Simulation summary

rutile TiO2 (P4_2/mnm)
functional: GW (G₀W₀@PBE)
calculated minimum direct energy gap: 3.174 eV
experiment: smallest direct gap 3.2 eV (rutile)

VO2 (P3121)
functional: GGA-PBE
formation energy from the elements: -2.4 eV/atom
experiment: V2O4 (α, P21/c): formation enthalpy -341.1 kcal/mol (298 K)

MnCoPdNi (Pmm2)
functional: r²SCAN
total magnetic moment per atom: 1.7 μB/atom

LuYAl2O6 (I-42m)
functional: SevenNet-l3i5 (machine-learned potential)
remark: without LO-TO splitting
highest Γ-point phonon frequency: 757 cm⁻¹